Calculated properties

When BiGa<sub>5</sub>Ag (P4/mmm) is calculated with r²SCAN (remark: elastically unstable), the density is 7.61 g/cm³. When BaAg<sub>2</sub>C<sub>2</sub>O<sub>6</sub> (P-3) is calculated with r2SCAN+rVV10 (remark: elastically unstable), the density is 4.76 g/cm³. When Sr2TiTaO6 (P4/mmm) is calculated with r2SCAN+U, the density is 6.55 g/cm³. When C<sub>10</sub>H<sub>8</sub>Cl<sub>2</sub>O<sub>3</sub> (Cc) is calculated with r2SCAN+rVV10, the density is 1.69 g/cm³. We ran r²SCAN on Sr2MgPt4Sb3 (P-4m2) and found that its density is 9.84 g/cm³. We ran r2SCAN+rVV10 on C6H4Cl3CsN2O3 (P21/m) and found that its density is 2.47 g/cm³. When Ag<sub>3</sub>InP<sub>2</sub>O<sub>8</sub> (C2/m) is calculated with r²SCAN, the density is 5.90 g/cm³. When CaAu5Ge2 (Immm) is calculated with r²SCAN (remark: elastically unstable), the density is 12.1 g/cm³.